{"formula": "gas-phase reaction S(OH) → S + OH", "xc": "r²SCAN-D4//PBE0-D3(BJ)", "remark": "not checked against measurements", "bond dissociation enthalpy at 298 K [kJ/mol]": 322.9}
{"formula": "amorphous multicomponent oxide with In, Ga and Zn cations in a mole ratio of 2:1:1", "case": "Zn atom (bonded to 4 O; 2.55 Å from the defect) at an O vacancy (charge +2; the missing O was bonded to 3 In and 1 Zn; nearest metals In at 2.1 Å, In at 2.4 Å, Zn at 2.5 Å, In at 2.8 Å and Zn at 3.1 Å)", "xc": "LAK on r²SCAN geometries", "remark": "such values missed their lab check; a learned potential made the glass; includes a lasting rearrangement of the glass", "⁶⁷Zn quadrupolar coupling constant C_Q [MHz]": -22.2}
{"formula": "decomposition of chemisorbed or physisorbed COOH to surface-bound CO2 and H on Co/Si-terminated CoSi2(110)", "xc": "r²SCAN+rVV10//rev-vdW-DF2", "remark": "the same calculation in rev-vdW-DF2 missed its lab check", "forward activation barrier from the adsorbed reactant [eV]": 1.02}
{"formula": "oxygen interstitial defect in a-In-Zn-O, In/Zn = 5/1", "case": "at a site where it rests at charge 0 as a peroxide ion, with O bonded to Zn at 1.98 Å, Zn at 2.05 Å, In at 2.22 Å, and O bonded to Zn at 2.01 Å, In at 2.42 Å, In at 2.44 Å", "xc": "DFT-HSE06", "remark": "a learned potential made the glass; not checked against measurements, and a related check on crystals missed; one site in one model; includes a lasting rearrangement of the glass", "transition level ε(2−/0) measured from the VBM [eV]": 1.51}
{"formula": "isolated neutral Sr–Os atom pair", "case": "lowest electronic state found, interaction energy divided by the bare nuclear Coulomb repulsion", "xc": "scalar-relativistic r²SCAN", "remark": "not checked against measurements", "interatomic screening function at 0.8 Å separation": 0.0117, "interatomic screening function at 0.9 Å separation": 0.00799, "interatomic screening function at 1 Å separation": 0.00543}
{"formula": "CuAl2", "sg": "I4/mcm", "case": "free-standing 2.83 nm thick (110) film, 27 atomic layers, both faces Al-terminated and cut 0.77 Å above the next Cu layer, 300 K, current along [1-1-1]", "xc": "PBEsol on rescaled r²SCAN geometries", "remark": "not checked against measurements", "ballistic conductance divided by width (Gb/W) [G₀/nm]": 32.5, "conductance per unit cross-section in the ballistic limit [×10¹⁵ S/m²]": 0.889, "area-normalized ballistic conductance relative to bulk": 0.904, "σ/σ_bulk in the constant relaxation time approximation with τ = τ_bulk": 0.772}
{"formula": "bare Ru(0001)", "case": "H2O adsorbed on a full inhibitor layer of bis(dimethylamino)dimethylsilane (bound by SiMe2(NMe2)2 → SiC6H17N2* + ½ H2; 1.9 per nm²), 1.57 nm² cell", "xc": "optB88-vdW//r²SCAN+rVV10", "remark": "r2SCAN+rVV10 missed its lab check on layers' densities and losses; the reference surface relaxed to a lower form", "molecular E_ads, negative for exothermic adsorption [eV]": -0.38}
{"formula": "fluorite ceric oxide", "case": "Cl interstitial defect, atoms exchanged with reservoirs of the pure elements", "xc": "DFT-HSE06", "remark": "a lower state may be missing; not checked against measurements", "energy of defect formation with the Fermi level at the gap centre [eV]": 3.94, "most stable charge state with the Fermi level at midgap [e]": -1, "charge-state +3 formation energy (EF at the VB maximum) [eV]": 0.24, "charge-state +1 formation energy (EF at the VB maximum) [eV]": 2.47, "charge-state -1 formation energy (EF at the VB maximum) [eV]": 5.75}
{"formula": "amorphous multicomponent oxide with In, Ga and Zn cations in a mole ratio of 4:2:3", "case": "O atom (bonded to 1 In and 2 Ga; 3.50 Å from the defect) at an O vacancy holding two H (charge +2; as one H on metal and a hydroxyl; the missing O was bonded to 2 In and 2 Ga; nearest metals Ga at 1.8 Å, Ga at 2.2 Å, In at 2.4 Å, In at 2.5 Å and Zn at 3.5 Å)", "xc": "LAK on r²SCAN geometries", "remark": "such values missed their lab check; a learned potential made the glass; the sign means little, as η is near 1", "oxygen-17 quadrupolar coupling C_Q [MHz]": 4.03}
{"formula": "OH-terminated α-Al2O3(0001) with 15.3 bridging OH nm⁻²", "case": "band of the bend of OH bonded to two Al (the 4th highest in wavenumber of 5 such; one mode per cell) at the reacting site after the step O-H* + MoCl5 → O-MoCl4* + HCl, 1.4 nm² supercell", "xc": "rev-vdW-DF2", "remark": "such values missed their lab check in r2SCAN+rVV10; the product may have lower forms", "harmonic frequency ω [cm⁻¹]": 822}
{"formula": "a-InGaZnO4", "case": "O atom (neighbours Ga at 1.88 Å (which has 4 O), Zn at 1.96 Å (4 O), In at 2.11 Å (5 O), In at 2.19 Å (5 O); 3.05 Å from the defect) at an O vacancy holding one H (charge +1; as H on metal; the missing O was bonded to 1 In, 1 Ga and 1 Zn; nearest metals Zn at 1.9 Å, Ga at 2.0 Å, In at 2.2 Å, Ga at 2.6 Å and Ga at 2.9 Å)", "xc": "LAK ΔSCF on r²SCAN geometries", "remark": "not checked against measurements; a learned potential made the glass; without the cell's charged background, about 0.2 eV higher per unit of positive charge", "EB(O 1s) − ⟨EB(O 1s, defect-free film)⟩ [eV]": -0.01}
{"formula": "tetragonal rutile tin(IV) oxide", "case": "Al-for-Sn substitution adjacent to a Ta-for-Sn substitution, charge state 0", "xc": "DFT-r2SCAN", "remark": "such values missed their lab check", "initial-state O 1s core-level binding-energy shift relative to the perfect crystal, averaged over 2 atoms 1.3 Å from the defect center [eV]": 0.13, "initial-state O 1s core-level binding-energy shift relative to the perfect crystal, averaged over 2 atoms 2.4 Å from the defect center [eV]": -0.37, "initial-state O 1s core-level binding-energy shift relative to the perfect crystal, averaged over 2 atoms 2.6 Å from the defect center [eV]": 0.29, "initial-state O 1s core-level binding-energy shift relative to the perfect crystal, averaged over 2 atoms 3.3 Å from the defect center [eV]": -0.48, "initial-state O 1s core-level binding-energy shift relative to the perfect crystal, averaged over 2 atoms 3.4 Å from the defect center [eV]": 0.08, "initial-state O 1s core-level binding-energy shift relative to the perfect crystal, averaged over 2 atoms 4.0 Å from the defect center [eV]": 0.01}
{"formula": "AuAl2", "sg": "Fm-3m", "case": "Au vacancy", "xc": "PBEsol + dilute-defect thermodynamics", "remark": "not checked against measurements", "low-T effective defect formation energy, E_f^eff, for the on-stoichiometry crystal [eV]": 1.97}
{"formula": "the gas-phase dissociative ionization e⁻ + GaMe2(CH2SiMe3) → GaMe2⁺ + CH2SiMe3 + 2 e⁻", "xc": "PBE0-D3(BJ)//ωB97X-D3(BJ)", "remark": "not checked against measurements", "0 K thermochemical limit for the reaction [eV]": 9.11}
{"formula": "3C-SiC", "sg": "F-43m", "case": "interstitial Cu, charge +1, no free-carrier scattering", "xc": "HSE06 (partly with r²SCAN force constants) + T-matrix and Boltzmann transport", "remark": "the same calculation in r2SCAN missed its lab check on dopants that give free carriers; the defect's scattering is probably a little low; may not be converged in the phonon mesh", "phonon thermal conductivity at 300 K and a defect density of 1 × 10¹⁷ cm⁻³ [W m-1 K-1]": 538, "phonon thermal conductivity at 300 K and a defect density of 1 × 10¹⁸ cm⁻³ [W m-1 K-1]": 512, "lattice thermal conductivity κl (300 K, 1e19 defects/cm³) [W m-1 K-1]": 413, "kph (300 K, defect conc. 1e20 cm⁻³) [W m-1 K-1]": 228}
{"formula": "gas-phase reaction YCl3(thf) → YCl3 + THF", "case": "thf: tetrahydrofuran", "xc": "PBE0-D3(BJ)", "length of the Y-O bond to the dissociating ligand before dissociation [angstrom]": 2.267, "total Wiberg-Mayer bond order to the leaving ligand": 0.40, "compliance-based force constant of the bond that breaks [N/m]": 115, "Bader fragment charge of the leaving ligand before dissociation [e]": 0.08, "De to unrelaxed fragments [kJ/mol]": 162}